We ran r2SCAN+rVV10 on Cr2TiTe4 (space group C2/m) and found that its ħω_p is 1.04 eV, its root-mean-square Fermi velocity is 2.42 ×10⁵ m/s, its ρ·λ is 119 ×10⁻¹⁶ Ω m², its minimum plasma energy ħω_p is 0.78 eV, its ω$_{p}$,max is 1.18 eV and its ρ × λ (best axis) is 94.8 ×10⁻¹⁶ Ω m².
When the 119Sn Mössbauer spectrum of Sn$_{4}$Cu$_{4}$YLa (space group P4mm) is calculated with DFT (r2SCAN), the site-averaged isomer shift δ$_{IS}$ (CaSnO$_{3}$ or SnO$_{2}$ reference) is 1.80 mm/s.
We ran DFT (r2SCAN) on ordered Mg$_{0.625}$Zn$_{0.375}$ (space group I4/mcm) and found that its mean Bader atomic volume of magnesium is 8.4 Å3 and its mean Bader atomic volume of zinc is 37.5 Å3.
We ran DFT (r2SCAN) on Zn$_{3}$Pd$_{4}$ (space group R$\bar{3}$) and found that its lightness in the CIE L*a*b* color space is 80, its CIELAB a* (+ red, − green) is 1, its colour coordinate b* is 4 and its C* value in CIELAB color space is 4.
When InCu$_{2}$Pd$_{9}$ (space group P4/mmm) is calculated with DFT (r2SCAN), the electronic density of states at the Fermi level N(E$_{F}$) is 0.89 per eV per atom.
When OsRbCl$_{2}$F$_{6}$ (space group Pmmn) is calculated with r2SCAN+rVV10, the cohesive energy E$_{c}$ including the spin-orbit interaction is 3.61 eV per atom.
When Zn$_{12}$NbHf$_{3}$ (space group P4/mmm) is calculated with DFT (r2SCAN), the shear modulus G is 48.8 GPa, the Young's modulus E is 129 GPa, the Poisson's ratio σ is 0.32, the mass per unit volume is 9.35 g/cm^3, the inverse volume compressibility is 118 GPa and the universal anisotropic index is 2.9.
When Ni$_{2}$FeW (space group I$\bar{4}$m2) is calculated with DFT (r2SCAN), the W 5d orbital occupancy per atom is 5.1, the mean energy of the filled tungsten 5d states measured from the Fermi level is -3.27 eV, the Fe 3d orbital occupancy per atom is 6.8, the mean energy of the filled iron 3d states measured from the Fermi level is -2.36 eV, the Ni 3d orbital occupancy per atom is 8.8 and the mean energy of the filled nickel 3d states measured from the Fermi level is -2.29 eV.
When TaTiAlO$_{6}$ (space group P4$_{2}$nm) is calculated with DFT (r2SCAN), the mass per unit volume is 6.29 g/cm^3.
We ran DFT (r2SCAN) on CuIrSiS4 (space group Imma) and found that its DOS effective mass m$_{d}$* of the conduction band is 0.48 m₀, its N$_{c}$ at 300 K is 8.3e+18 per cm³, its gap to the next-higher conduction band is 0.25 eV, its hole effective mass is 1.2 m₀, its density-of-states mass m$_{d}$* for holes is 4.2 m₀ and its effective density of states for holes at T = 300 K is 2.2e+20 per cm³.
When La$_{4}$NSe$_{2}$S (space group P2/m) is calculated with r2SCAN+rVV10, the reflection dip wavelength λ$_{dip}$ is 550 nm and the dip reflectance is 8 %.
We ran DFT (r2SCAN) on NdMn6Ge6 (space group No. 191) and found that its Ge 4p orbital occupancy per atom is 2.9 and its mean energy of the filled germanium 4p states measured from the Fermi level is -3.41 eV.
We ran DFT (r2SCAN) on Y4CoZn3 (space group P4/mmm) and found that its shear modulus G is 38.2 GPa, its Young's modulus E is 96.3 GPa, its Poisson's ratio σ is 0.26, its mass per unit volume is 5.79 g/cm^3, its inverse volume compressibility is 67.1 GPa and its universal anisotropic index is 0.35.
We ran DFT (r2SCAN) on Pu$_{2}$PaYN$_{4}$ (space group P2/m) and found that its density of states at the Fermi energy including spin-orbit interaction is 0.26 per eV per atom.
When C$_{22}$H$_{40}$N$_{14}$S$_{4}$ (space group P$\bar{1}$) is calculated with hybrid DFT (HSE06), the calculated bandgap is 3.87 eV.
We ran DFT (r2SCAN) on GaZn$_{3}$ (space group P2$_{1}$/m) and found that its calculated bandgap is 0.00 eV.